Calculated properties

gaseous GaMe2(OPh), name: dimethyl(phenoxo)gallium
functional: G0W0@ωB97X-D3(BJ)//ωB97X-D3(BJ)
remark: not checked against measurements
BE of occupied level 14 (levels counted from the highest, degeneracies grouped): 16.0 eV
BE of occupied level 15 (levels counted from the highest, degeneracies grouped): 17.0 eV
BE of occupied level 16 (levels counted from the highest, degeneracies grouped): 19.0 eV
BE of occupied level 17 (levels counted from the highest, degeneracies grouped): 19.6 eV
BE of occupied level 18 (levels counted from the highest, degeneracies grouped): 22.1 eV
BE of occupied level 19 (levels counted from the highest, degeneracies grouped): 22.3 eV

non-crystalline In–Ga–Zn oxide with [In]:[Ga]:[Zn] = 3:1:1, O atom (bonded to 3 In; 3.35 Å from the defect) at interstitial H (charge +1; as a hydroxyl; nearest metals In at 2.5 Å, Ga at 2.6 Å, Zn at 2.6 Å, In at 2.6 Å and In at 2.7 Å)
functional: r2SCAN
remark: not checked against measurements; a learned potential made the glass; without the cell's charged background, about 0.2 eV higher per unit of positive charge; with the core hole its sign may differ
initial-state O 1s binding energy relative to the average for oxygen in the defect-free film: -0.02 eV
initial-state O 1s core-level binding energy shift relative to the same atom in the defect-free structure: 0.12 eV

hydrolytic Si–N scission by the acid H$_{3}$O⁺(aq) in a Si(NH$_{2}$)$_{3}$-NH$_{2}$ cluster representing silicon nitride, 1 extra explicit H2O, 1 M etchant, associative mechanism
functional: DLPNO-CCSD(T)/CBS//B3LYP-D4 plus ωB97M-V/SMD solvation
remark: this method missed its lab check; with so few waters the barrier may be far off; ωB97M-V's Si-N barriers are far below those from measured etch rates
activation free energy at 25 °C (largest rise from the reactants or any earlier minimum): 37.7 kJ/mol
log10 of the Eyring rate constant per bond (s⁻¹) at 25 °C and 1 M etchant: 6.2

amorphous GaZnO_x (Ga/Zn = 1/5), Zn atom (bonded to 4 O; 3.60 Å from the defect) at interstitial H (charge -1; as a hydroxyl; nearest metals Zn at 2.2 Å, Zn at 2.3 Å, Zn at 2.3 Å, Zn at 2.4 Å and Zn at 2.5 Å)
functional: r2SCAN
remark: not checked against measurements; a learned potential made the glass; it may ionize in a larger cell; metals trap two of the electrons, and in HSE06 such forms are almost never as stable as charge +1; without the cell's charged background, about 0.2 eV higher per unit of positive charge; with the core hole its sign may differ
initial-state Zn 1s binding energy relative to the average for zinc in the defect-free film: 0.54 eV
initial-state Zn 1s core-level binding energy shift relative to the same atom in the defect-free structure: 0.04 eV

parallel bilayer of CdI2-type ZnBr2 on ZrSe2 sliding from AbC AbC to AbC BcA stacking, anion positions in capital letters, lowest plane first, strained to remove the lattice mismatch
functional: optB86b-vdW
remark: not checked against measurements; sensitive to the choice of valence shells
interlayer binding energy for AbC AbC stacking: 19.33 meV Å⁻²
energy barrier for sliding out of AbC AbC stacking: 20.17 meV per unit cell
areal sliding energy barrier out of AbC AbC stacking: 1.655 meV Å⁻²
sliding barrier relative to AbC BcA stacking: 7.08 meV per unit cell
peak interlayer shear stress (AbC AbC start): 333 MPa

amorphous GaZnO_x (Ga/Zn = 1/2), O atom (bonded to 2 Ga and 1 Zn; 3.84 Å from the defect) at interstitial H (charge -1; as a hydroxyl; nearest metals Ga at 2.3 Å, Zn at 2.4 Å, Zn at 2.6 Å, Zn at 2.7 Å and Zn at 3.0 Å)
functional: HSE06 on r2SCAN geometries
remark: such values missed their lab check; a learned potential made the glass; metals trap two of the electrons, and in HSE06 such forms are almost never as stable as charge +1; includes a lasting rearrangement of the glass
oxygen-17 quadrupolar coupling C_Q: 4.95 MHz

wet-chemical oxidation of silicon by an aqueous NH$_{3}$/H$_{2}$O$_{2}$ mixture as modeled at the Si-Si bond of the Si(SiH$_{3}$)$_{3}$-SiH$_{3}$ cluster, 3 extra explicit H2O, preassociated etchant at 1 mol/L, multistep oxidation
functional: PBE0-D3(BJ)/SMD//B3LYP-D4
remark: this method missed its lab check
activation free energy at 25 °C (largest rise from the reactants or any earlier minimum): 68.6 kJ/mol
log10 of the Eyring rate constant per bond (s⁻¹) at 25 °C and 1 M preassociated etchant: 0.8

PtI$_{2}$* → PtI* + I* on Pt(111)
functional: harmonic transition-state theory on RPBE//rev-vdW-DF2
log10(k$_{f}$/s⁻¹) at 200 °C: 8.7
log10(k$_{f}$/s⁻¹) at 300 °C: 9.3
log10(k$_{f}$/s⁻¹) at 400 °C: 9.8
log10 of the reverse reaction rate per site in s⁻¹ at unit coverages and 300 °C: 10.1

clean Cu(110) surface, N atom (in H3N2; bonded to H and N, and to 2 Cu of the surface) of the adsorbed product of the step N2H4 → NHNH2* + H* (N2H4 dissociates at a bond to H), adsorption density 0.93 nm⁻²
functional: RPBE ΔSCF on r2SCAN+rVV10 geometries
remark: not checked against measurements; the product may have lower forms
N 1s CLS (reference: N bonded to 2 H and N in N$_{2}$H$_{4}$ gas, adsorbate-free surface WF added): -2.87 eV

wurtzite GaN (space group P63mc), Re on Ga's site, charge +2, 2 unpaired electrons, no free-carrier scattering, 1e20 defects/cm³
functional: PBEsol (partly with r2SCAN force constants) + T-matrix and Boltzmann transport
remark: the same calculation in r2SCAN missed its lab check on dopants that give free carriers; the defect's scattering is probably a little low; leaves out scattering by the defect's spin or reorientation; from a small supercell, whose images affect the defect strongly
in-plane (⊥ c) lattice thermal conductivity at 300 K: 85.3 W/m-K
lattice thermal conductivity along the c axis at 300 K: 79.0 W/m-K

pristine Cu$_{2}$O (111) facet, C atom (in C8H21N2Si; bonded to 3 H and C; one of 4 alike) of reacted SiH2(NEt2)2 (split into C8H21N2Si (on Cu and O) and H (on Cu)), adsorption density 0.81 nm⁻²
functional: r2SCAN on r2SCAN+rVV10 geometries
remark: another termination may be more stable; the surface is metastable, as it has a lower form; includes a rearrangement of the slab; other products may be lower
C Bader charge (ground state): 0.00 e
QTAIM charge of C in the presence of the core hole, including the hole's charge: -1.10 e
adsorbate Bader electron gain in the core-hole state (overstates charge transfer): 0.14
highest minus lowest initial-state C 1s core-level shift (CLS) among like atoms: 0.31 eV

Si$_{2}$Cl$_{6}$* → 2 SiCl$_{3}$* on Si-terminated C54 TiSi$_{2}$(111) with 8.8 CH$_{3}$/nm² preadsorbed, lateral cell area: 1.36 nm²
functional: r2SCAN+rVV10//rev-vdW-DF2
remark: the same calculation in rev-vdW-DF2 missed its lab check on clean surfaces' barriers; the surface itself rearranges; the layer rearranges into a higher form than its reference, and a lower one may exist; may include a further rebuilding of the surface; only an estimate, as no saddle converged; the clean surface's value is doubtful
change in apparent activation energy relative to the clean surface, both measured from the gas phase: 3.55 eV

reaction Al(N(CH3)2)2(Cp)* → Al(N(CH3)2)(Cp)* + N(CH3)2* on Al-terminated D023-ZrAl3(110)
functional: r2SCAN+rVV10//rev-vdW-DF2
remark: this method puts whole depositions too far uphill
reaction energy at infinite separation of the adsorbed species: -0.61 eV

reaction Si$_{3}$H$_{8}$* → SiH$_{3}$SiH$_{2}$SiH$_{2}$* + H* on Si-terminated CoSi$_{2}$(111) precovered with 6.3 CH$_{2}$CHCH$_{2}$ per nm², lateral cell area: 1.12 nm²
functional: optB88-vdW//rev-vdW-DF2
remark: the same calculation in rev-vdW-DF2 missed its lab check on clean surfaces' barriers; the barrier may be too high, as the path starts above the reactants' lowest state; the surface itself rearranges; the layer rearranges into a higher form than its reference, and a lower one may exist; the search may have missed a lower arrangement of the layer; a lower path may have been missed; only an estimate, as no saddle converged
E$_{a}$,app (from the gas-phase reactant): 0.77 eV

low-cristobalite SiO$_{2}$(101) (single-silanol coverage: 4.9 nm⁻²), band of the Si-O stretch of OH bonded to Si (mixed with the motion of the slab's own bonds; bend of OH bonded to Si; 5 modes per cell) at the reacting site before the step O-Ru(C5H5)(CO)2* + H2O → O-Ru(OH)(CO)2* + CpH (earlier: RuCpEt(CO)2 binds at O-H and loses Et as C2H6), A$_{cell}$ = 1.6 nm²
functional: rev-vdW-DF2
remark: such values missed their lab check in r2SCAN+rVV10
intensity-weighted band center in the harmonic approximation: 886 1/cm

β-silicon nitride, $\mathrm{Tc_{Si}}$, charge -2, spin 1/2, about C1 symmetry, nucleus: N with 2 Si at 1.64 to 1.65 Å and 1 Tc at 1.96 Å, 1.96 Å from the atom with the most spin
functional: HSE06
N$_{p}$↑ − N$_{p}$↓ in the atom's PAW sphere: 0.015 electrons